First-principles data

oxygen vacancy with an added hydrogen atom near the interface of monoclinic HfO2(001) deposited on amorphous SiO2, 0.5 Å from interface 2 in m-HfO2 by HISS (remark: one site in one model; shallow levels aren't counted; the passivant doesn't stay bonded at the defect; includes a wider rearrangement of the stack; its depth differs with its charge) -> q_stable at EF = E_VBM of monoclinic HfO2 3 e, q_stable (EF at CBM of m-HfO2) -1 e